At the r2SCAN level, substitutional H on an O site (H_O) in low-density amorphous InGaZnO4 (5.24 g/cm³) (charge +1, with H bonded to Ga at 1.65 Å, Ga at 1.84 Å, and 2.72 Å from the nearest O) (remark: a learned potential made the glass; this method's wavenumbers just missed their lab check) shows a highest harmonic vibrational frequency of H of 1635 cm^-1 and a QTAIM charge of H of -0.44 e.